First-principles data

PBEsol run on HfVSe₄ (P2₁/c), (001) surface, d_slab = 8.9 Å finished: electronic density of states near the Fermi level (within about 0.2 eV) = 0.457 states/eV per atom, near-EF spin polarization = 77.21 %, largest atomic spin magnetic moment = 1.371 Bohr magnetons
PBEsol run on W₃Ge₂Si₄ (C2/m) (remark: doubtful) finished: electronic density of states near the Fermi level (within about 0.2 eV) = 0.128 states/eV per atom
PBE run on TiNbMo₂ (Imm2) finished: electronic density of states near the Fermi level (within about 0.2 eV) = 0.839 states/eV per atom, mean Fermi speed = 4.388 10⁵ m/s
PBE run on bcc tantalum, (110) surface, d_slab = 21.1 Å finished: electronic density of states near the Fermi level (within about 0.2 eV) = 1.333 states/eV per atom